When the protonolysis reaction Sn(CH₃O)₂Cl₂(g) + CH₃OH(g) → Sn(CH₃O)₃Cl(g) + HCl(g) is calculated with transition-state theory with Eckart tunneling on PW6B95-D3(BJ)//ωB97X-D3(BJ) (remark: the same calculation in ωB97M-V missed its lab check on rates), the log10 k at 100 °C (high-pressure limit, k in cm³ molecule⁻¹ s⁻¹) is -21.2, the log10 k at 200 °C (high-pressure limit, k in cm³ molecule⁻¹ s⁻¹) is -19.8, the log10 k at 300 °C (high-pressure limit, k in cm³ molecule⁻¹ s⁻¹) is -18.8 and the log10 k at 400 °C (high-pressure limit, k in cm³ molecule⁻¹ s⁻¹) is -18.1.

We ran transition-state theory with Eckart tunneling on ωB97M-V//ωB97X-D3(BJ) on the ligand redistribution TaH₃(CH₃O)₂(g) + AlH₃(g) → TaH₄(CH₃O)(g) + AlH₂(CH₃O)(g) (remark: not checked against measurements; in ωB97M-V at 300 °C it's limited by the products' separation, so only an upper bound; overstated, as the saddle lies below the reactants; the pair may be trapped as a complex) and found that its log10 k at 100 °C (high-pressure limit, k in cm³ molecule⁻¹ s⁻¹) is -18.2, its log10 k at 200 °C (high-pressure limit, k in cm³ molecule⁻¹ s⁻¹) is -15.9, its log10 k at 300 °C (high-pressure limit, k in cm³ molecule⁻¹ s⁻¹) is -14.4 and its log10 k at 400 °C (high-pressure limit, k in cm³ molecule⁻¹ s⁻¹) is -13.3.